Simulation summary

Calculations on an isolated slab with 5 metal-atom layers built from bulk P21/c HfO₂ in the (111) orientation (H₂O coverage of 4 per 49 Å² on each side) with LDA on r²SCAN+rVV10 geometries (remark: not checked against measurements; sensitive to the arrangement of H) yield a magnitude of the vacuum-level offset between the two faces of 0.00 eV.
With PBEsol on r²SCAN+rVV10 geometries, we obtain for an isolated slab with 8 metal-atom layers built from bulk P21/c ZrO₂ in the (001) orientation (H₂O coverage of 2 per 27 Å² on each side) (remark: not checked against measurements; sensitive to the arrangement of H) a magnitude of the vacuum-level offset between the two faces of 0.01 eV.
Calculations on a free-standing (101) slab of tetragonal (P42/nmc) Hf₀.₅Zr₀.₅O₂ with 5 cation layers (indices based on a 3.6 × 3.6 × 5.2 Å unit cell, layered Hf/Zr ordering, 4 adsorbed H₂O per face, 45 Å² surface cell) with LDA on r²SCAN+rVV10 geometries (remark: not checked against measurements; it may have no barrier to the lower form; sensitive to the arrangement of H; only metastable) yield a magnitude of the vacuum-level offset between the two faces of 0.02 eV.